| Crystal | Symmetry | System | Functional | Result |
|---|---|---|---|---|
| Ba3Ti3O6(BO3)2 | P-62m | - | DFT (r2SCAN) | calculated bandgap 2.64 eV |
| hexagonal Mg3BSb3 | P63/m | - | r2SCAN+rVV10 | net magnetic moment μ 0.00 Bohr magnetons per atom |
| trigonal GdScWO6 | P321 | - | BEEF-vdW, with faces that a learned potential relaxed and DFT didn't | 5 nm particle formation energy from slabs optimized with a machine learning potential rather than DFT -2.888 eV/atom |
| hexagonal CsHf3ZrN5 | P63mc | (0001) slab | r2SCAN+rVV10 | E_surf 1.40 J/m² |
| Fe8Co8Ga5Te4 | P4/mmm | - | DFT (r2SCAN) | calculated bandgap 0.00 eV |
| orthorhombic Hg2ZnO3 | Cmc21 | - | hybrid DFT (HSE06) | calculated E_g (direct) 0.05 eV |
| rhombohedral CHP | R3m | (11-20) slab | r2SCAN+rVV10 | valence band maximum below the vacuum level 4.82 eV |
| trigonal AgTaTeO6 | P312 | - | DFT (r2SCAN) | ρ 6.88 g/cm3; decomposition energy ΔE_d (compound minus competing phases) 36 meV atom⁻¹; crystal binding energy relative to isolated atoms 4.99 eV/atom |
| cubic ZrZn3 | Pm-3m | - | DFT (r2SCAN) | average volume per atom 16.4 Å^3/atom |
| tetragonal ThPd2Ge2 | I4/mmm | - | DFT (r2SCAN) | shear modulus 49 GPa; Young's modulus 131 GPa |
| monoclinic Cu2Si3O7 | P21/m | - | r2SCAN+U+rVV10 | ρ 3.13 g/cm3; decomposition energy ΔE_d (compound minus competing phases) 71 meV atom⁻¹ |
| hexagonal Zr4Mn3Fe3Ni2 | P63/mmc | - | DFT (r2SCAN) | calculated bandgap 0.00 eV |